* intermetallic NiIr5 (space group P-6m2, No. 187), in the unit cell of NiCu5: PBEsol density of states within about 0.2 eV of the Fermi energy 0.955 states/eV per atom, direction-averaged Drude plasma frequency 8.775 eV, in-plane Drude plasma frequency 9.214 eV, free-carrier plasma energy in the c direction 7.824 eV, direction-averaged ρλ 4.396 10⁻¹⁶ Ω m², ρλ perpendicular to the c-axis 4.276 10⁻¹⁶ Ω m²
* TiCo2Ge (space group Fm-3m), +1% biaxial strain in the (110) plane: r²SCAN lowest ω_opt(Γ) (< 0 if imaginary) 205.0 cm-1